We ran DFT (r2SCAN) on Sb hopping between interstitial positions in gallium phosphide (GaP) (path: the lowest for long-range travel, charge -1) (remark: a rival form or path lies close; not checked against measurements) and found that its migration barrier at a hydrostatic volume change of -1.5% is 1.771 eV, its migration barrier at a hydrostatic volume change of +1.5% is 1.812 eV, its migration barrier at -2% biaxial strain in the (001) plane in the most favourable orientation is 1.780 eV, its migration barrier at +2% biaxial strain in the (001) plane in the most favourable orientation is 1.834 eV, its migration barrier at -1% strain under uniaxial stress along [110] in the most favourable orientation is 1.709 eV and its migration barrier at +1% strain under uniaxial stress along [110] in the most favourable orientation is 1.806 eV.